First-principles data

| compound | case | method | remark | ¹⁷O NMR quadrupolar coupling parameter C_Q [MHz] | ηQ |
|---|---|---|---|---|---|
| a-InGaZnO4 (low density, 4.75 g/cc) | O atom (bonded to 1 In, 1 Ga and 1 Zn at 1.90 to 2.12 Å), pristine structure from quench run 5 | r²SCAN | such values missed their lab check; a learned potential made the glass | 5.70 | 0.52 |